{"compound": "a-InGaZnO4 with OH coverage of 6.9 nm⁻²", "system": "C atom (in C6H16N2Zr; bonded to 3 H and N; one of 2 alike) of the adsorbed product of the step O-H* + O-Zr(NEtMe)3* → (O)2Zr(NEtMe)2* + HNEtMe (earlier: Zr(NEtMe)4 binds at O-H and loses NEtMe as HNEtMe), coverage 0.86 per nm²", "method": "r2SCAN ΔSCF on r2SCAN+rVV10 geometries", "remark": "not checked against measurements; one small patch, and a learned potential made the glass; the surface is metastable, as it has a lower form; the product may have lower forms", "core-level C 1s binding-energy shift (relative to C bonded to 3 H and N in gaseous Zr(NEtMe)4, a mean over 4 such atoms) [eV]": -0.59, "initial-state part of the C 1s shift (relative to C bonded to 3 H and N in gaseous Zr(NEtMe)4, a mean over 4 such atoms) [eV]": 0.33, "final-state (screening) part of the C 1s shift (relative to C bonded to 3 H and N in gaseous Zr(NEtMe)4, a mean over 4 such atoms) [eV]": -0.92}